lone ruthenium atom on a free-standing one-layer 1H-MoTe₂ membrane with one vacant Te column (two Te atoms missing) was studied in RPBE on r2SCAN+rVV10 geometries (remark: the same calculation in r2SCAN+rVV10 missed its lab check), where its E_bind at the most favourable binding site, free-atom reference, positive when bound equals 4.72 eV, its saddle-point energy for passing through, measured from the free-atom limit equals -4.19 eV, its energy relative to an adatom on the pristine sheet at its deepest site equals -2.57 eV and its transition-state energy for passing through the sheet, relative to an adatom on the pristine sheet equals -2.04 eV.
Within one-shot HSE06 on r2SCAN+rVV10 orbitals and geometries, a free-standing (101) film of 6 cation layers cut from rutile (P42/mnm) TiO2 (bare) (remark: this method missed its lab check; the k-mesh can miss a band edge) is found to have an ionisation energy from the bulk band edge (mean of both faces) of 7.58 eV.
Sc-doped monoclinic Hf₀.₅Zr₀.₅O₂ (P21/c) with Sc on 6.25% of cation sites and charge-compensating vacancies on 1.56% of O sites (in-plane lattice fixed to the polar phase's (001) plane at -2% biaxial strain, most stable orientation of this phase, one Hf₁₅Zr₁₅Sc₂O₆₃ special quasirandom structure) was studied in r²SCAN (remark: not checked against measurements), where its average clamped static dielectric constant equals 17.7, its static εzz at fixed strain, z along the film normal, the long axis along z and the twofold axis normal to z equals 15.5, its average high-frequency dielectric constant ε∞ equals 4.69, its ε_min^S (static, smallest principal value) equals 15.1, its intermediate principal static κ at fixed strain equals 18.7 and its largest principal static dielectric constant at fixed strain equals 19.2.
Within ωB97M-V//ωB97X-D3(BJ), the gas-phase dissociation POCl⁺ → PCl + O⁺ (remark: not checked against measurements; unsure, as CCSD(T) disagrees) is found to have a D(0 K) of 9.37 eV.
Within ωB97M-V//r2SCAN+rVV10, the reaction O-Sn(NMe2)3* + OH → O-Sn(NMe2)2(NMeCH2)* + H2O (hydrogen abstraction by a radical; following O-H* + Sn(NMe2)4 → O-Sn(NMe2)3* + HNMe2; the grafted Sn is bonded to one O of the surface) on low-cristobalite SiO₂(101) with 4.9 single silanol groups per square nanometre (in-plane supercell area 1.63 nm²) (remark: not checked against measurements; the surface has already gained unpaired spins) is found to have an adsorption energy before reaction, E(adsorbed) − E(separated) of -1.97 eV.
Within RPBE, AuCu3-type YSn3 [Pm-3m] (remark: not checked against measurements) is found to have a ballistic conductance per unit area across the (001) plane of 0.797 ×10¹⁵ S/m², a ballistic conductance per unit area across the (110) plane of 0.769 ×10¹⁵ S/m², a ballistic conductance per unit area across the (111) plane of 0.766 ×10¹⁵ S/m² and an orientation-averaged ballistic conductance per unit area of 0.781 ×10¹⁵ S/m².
Within vdW-DF2, Cr(CO)6 adsorbed on bare Rh(111) (coverage 1.01 per nm², reacted: split into CrC4O4 (on Rh) and 2 × CO (on Rh), 2 Cr-C bonds opened) (remark: the same calculation in r2SCAN+rVV10 missed its lab check; other products may be lower) is found to have a reactive chemisorption energy, gas-phase reference (negative = exothermic) of -2.11 eV.
Within HSE06 ΔSCF on r2SCAN+rVV10 geometries, an O atom (in C2H5O3Zn; bonded to C and O) of the adsorbed product of the step O-ZnEt* + O3 → O-Zn(OOOEt)* (earlier: ZnEt2 binds at O-H and loses Et as C2H6) on (0001) face of wurtzite-structure ZnO after hydroxylation, carrying 5.6 OH bridges per nm² (adsorbate coverage of 0.92 per nm²) (remark: not checked against measurements; the slab has an unscreened polarization field; the product may have lower forms; less sure, as electrons probably drifted into a level that the hole pulls down) is found to have an O 1s CLS vs. O-bonded O in gas-phase O₃ of -5.23 eV.
Within r2SCAN+rVV10, polar orthorhombic (Pca21) Hf0.5Zr0.5O2 with Y on 6.25% of the cation sites and compensating vacancies on 1.56% of the O sites ((001) film at +1% biaxial strain, one quasi-random Hf15Zr15Y2O63 cell) is found to have a mean Y charge state from Bader partitioning, positive for electron loss of 2.24 e, a mean Hf charge state from Bader partitioning, positive for electron loss of 2.73 e, a mean Zr charge state from Bader partitioning, positive for electron loss of 2.69 e and a mean O charge state from Bader partitioning, positive for electron loss of -1.36 e.
Within r2SCAN-D4//ωB97X-D3(BJ), the gas-phase DEA channel Mo(O₂CH)₂ + e⁻ → Mo(O₂CH) + O₂CH⁻ (remark: not checked against measurements) is found to have an Eth (thermochemical, 0 K) of 1.90 eV.
Within rev-vdW-DF2, the reaction CHNH* → HCN* + H* on Ni-terminated δ-Ni2Si(100) (axes b < a < c) is found to have a N-H bond length in the transition state (breaking bond) of 1.39 Å, an absolute value of the transition-state imaginary frequency, frozen slab of 1149 1/cm, a net adsorbate charge at the transition state from Bader analysis of -0.39 e and a ZPE correction to Ea,fwd of -0.22 eV.
polar o-Hf₀.₅Zr₀.₅O₂ with 12.5% of the cations replaced by La and 3.12% of the O sites left vacant as compensation ((111) thin film under 0% epitaxial strain, equal biaxial, one Hf₁₄Zr₁₄La₄O₆₂ SQS supercell, single-domain, Cartesian 1 along the longest lattice vector of the polar cell, 3 along +P with fluorite as the zero of polarization) was studied in r²SCAN (remark: not checked against measurements), where its elastic stiffness constant C44 equals 67 GPa, its elastic stiffness constant C55 equals 56 GPa and its elastic stiffness constant C66 equals 76 GPa.
Within HSE06 + Boltzmann transport with a constant mean free path, hexagonal Li₂Sb [P6̄2c] (cell and coordinates from the r²SCAN meta-GGA) (remark: the same calculation in r2SCAN missed its lab check; this method found a gap on its coarse mesh, which may be false; a component's sign depends on the scattering that is assumed; may not be converged; so anisotropic that a polycrystal's value can lie far from the mean) is found to have an ordinary Hall effect (OHE) coefficient in a weak a-axis magnetic field at 295 K (negative for electrons) of 29.2 ×10⁻¹⁰ m³/C, a low-field ordinary Hall coefficient RH at 295 K for B ∥ c of -43.2 ×10⁻¹⁰ m³/C and a 295 K ordinary Hall coeff. (low field, avg. over directions, − for electrons, + for holes) of 5.09 ×10⁻¹⁰ m³/C.
A Si atom (in C4H12N2Si; bonded to 2 N, and to 2 Ru and Al of the surface) of reacted SiH2(NMe2)2 (split into C4H12N2Si (on Al and Ru) and 2 × H (on Ru)) on bare, unpassivated (110) RuAl (adsorbate coverage of 1.00 per nm²) was studied in r2SCAN+rVV10 (remark: other products may be lower), where its shortest Si-N bond distance equals 1.73 Å, its maximum Si–N bond length equals 1.83 Å, its distance from adsorbate Si to the bonded surface Ru atom equals 2.35 Å, its distance from adsorbate Si to the bonded surface Al atom equals 2.62 Å and its height h above the top non-H atom of the adsorbate-free slab equals 1.9 Å.
missing O atom near the interface of amorphous Al₂O₃ with amorphous In₃GaZn₂O₈ (5.2 Å into the amorphous Al2O3 from interface 1, total charge 0, reaction: the O vacancy + H2 → 2 H on its cations) was studied in HSE (remark: one path at one site in one model; may include a change elsewhere in the stack; not checked against measurements), where its energy of the final state with respect to the neutral site plus free H₂ equals -0.53 eV.
The C–vacancy complex in cubic V [Im3̄m] was studied in RPBE on rescaled r2SCAN geometries (remark: not checked against measurements; run without spin, though r2SCAN would give the crystal moments), where its log₁₀(N_vac/N_host) for a trapped C fraction of 0.5 at T = 100 °C equals -5.4, its log₁₀(N_vac/N_host) for a trapped C fraction of 0.5 at T = 400 °C equals -3.4 and its log₁₀(N_vac/N_host) for a trapped C fraction of 0.5 at T = 800 °C equals -2.5.
Within LC-ωPBE-D3(BJ)/SMD//B3LYP-D4, ethylenediamine-assisted hydrolysis of the Si–N bond in the silicon nitride cluster model Si(NH₂)₃-NH₂ in aqueous solution (with 3 extra explicit water molecules and 1 M etchant, via an associative route) (remark: this method missed its lab check; the change with temperature is unreliable; ωB97M-V's Si-N barriers are far below those from measured etch rates) is found to have a log10 k (Eyring, per bond, k in s⁻¹, 80 °C, 1 M etchant) of 2.5.
Within ωB97M-V//ωB97X-D3(BJ), gaseous Ta(vinyl)F3 (name: trifluoro(vinyl)tantalum) (remark: not checked against measurements) is found to have an electron affinity (adiabatic) of 1.28 eV.
Within r²SCAN, silver at the coincidence-lattice interface of copper (111) with the nitrogen-terminated (0001) face of WC-type TaN (solute substitution for Cu at a distance of 2.9 Å from the interface plane, one solute per 0.66 nm², 4:3 surface-cell coincidence, 30° rotation, strain on TaN -0.6% and -0.6%) (remark: not checked against measurements; an idealized interface, with no sites tried inside the TaN) is found to have a ΔE_seg (bulk Cu substitutional reference, negative = exothermic segregation) of 0.05 eV.
Within r2SCAN+rVV10, one triplet O2 molecule in amorphous SiN:H containing 20 at.% hydrogen (modeled as Si₄₄N₆₂H₂₆) (in a ring of 8 Si and 8 N atoms at the bottleneck of a single cell, with a closest contact of 1.90 Å (O–H), centered 1.37 Å from the nearest atom in the unperturbed amorphous structure) (remark: not checked against measurements; the glass is a bond-switching model; the search can miss sites where the gas takes an electron or reacts; for the intact gas, which may also react with the glass) is found to have an ETS − E_gas for permeation (TS: highest point of the easiest path through the glass, gas: free-gas reference state) of 1.54 eV, a migration energy Em (deepest site to the peak of the lowest-barrier path across the glass) of 1.61 eV and a ΔE_ZPE for the barrier to permeation of 0.06 eV.
An O atom (bonded to 1 Ga and 2 Zn; 3.12 Å from the defect) at an O vacancy (charge 0; the missing O was bonded to 2 Ga and 2 Zn; nearest metals Zn at 1.7 Å, Ga at 1.8 Å, Ga at 1.8 Å, Zn at 2.6 Å and Zn at 3.1 Å) in amorphous Ga-Zn-O with Ga:Zn = 1:1 was studied in LAK on r2SCAN geometries (remark: such values missed their lab check; a learned potential made the glass; the sign means little, as η is near 1), where its ¹⁷O quadrupole coupling constant (C_Q) equals -4.39 MHz.
an isolated pair of neutral Fe and Ag atoms (lowest electronic state found, relative to the separate atoms) was studied in scalar-relativistic r2SCAN (remark: not checked against measurements), where its pair interaction energy at an interatomic distance of 1.3 Å equals 34.08 eV, its pair interaction energy at an interatomic distance of 1.4 Å equals 22.15 eV, its pair interaction energy at an interatomic distance of 1.5 Å equals 13.77 eV, its pair interaction energy at an interatomic distance of 1.6 Å equals 8.302 eV, its pair interaction energy at an interatomic distance of 1.8 Å equals 2.492 eV and its pair interaction energy at an interatomic distance of 2 Å equals -0.011 eV.
the loss of H⁻ from MoH(CO) on gas-phase electron attachment to leave neutral Mo(CO) was studied in r2SCAN-D4//ωB97X-D3(BJ) (remark: not checked against measurements), where its Eth (thermochemical, 0 K) equals 2.02 eV.
Within transition-state theory on optB88-vdW//r2SCAN+rVV10, the reaction O-H* + Hf(MeCp)2Me(OMe) → O-Hf(MeCp)2Me* + MeOH (Hf(MeCp)2Me(OMe) = methoxo(methyl)bis(methylcyclopentadienyl)hafnium) on a-MoO₃ surface (4.1 OH nm⁻²) representing the native oxide of molybdenum (at a gas pressure of 10 Pa, in a 1.46 nm² simulation cell) (remark: r2SCAN+rVV10 missed its lab check on sticking probabilities; a lower, reacted state exists; an electron probably moves on adsorption; an upper limit; from a constrained structure, not a true saddle; one patch of a glass that a learned potential made; with estimated vibrations) is found to have an Arrhenius activation energy of the reaction from the adsorbed state at 250 °C of 0.20 eV and a log10(k/s⁻¹) from the adsorbed state at 250 °C of 9.2.